formula & case & functional & remark & Al 2p3/2 BE (vs. E$_{vac}$ of the adsorbate-free surface, one-point calibration to experiment) [eV] \\
\hline
hydroxylated α-Al$_{2}$O$_{3}$(0001) (15.3 bridging OH/nm²) & surface Al atom (bonded to 5 O; 1.4 Å below the adsorbate-free surface's top heavy atom; one of 2 alike) beside reacted MoCl5 (turned into Cl5HMoO (with OH from the slab, with no bond to the surface)), coverage 0.73 × 10¹⁴ cm⁻² & PBEsol ΔSCF on r²SCAN+rVV10 geometries & its lab check passed, but had no case like this; its calibration, in a metal, may not carry over; other products may be lower & 77.70 \\